When Ta(CH3)3Cl adsorbed on (10-11)-oriented ε-TaN terminated by nitrogen atoms is calculated with rev-vdW-DF2 (remark: some starts fell apart, so it may be short-lived), the shortest bond from adsorbate Ta to surface N is 2.16 Å, the shortest bond from adsorbate Ta to surface Ta is 2.90 Å, the shortest bond from adsorbate C to surface Ta is 2.39 Å, the shortest bond from adsorbate H to surface Ta is 2.09 Å, the shortest bond from adsorbate Cl to surface Ta is 2.47 Å and the longest Ta-C bond length within the adsorbate is 2.25 Å.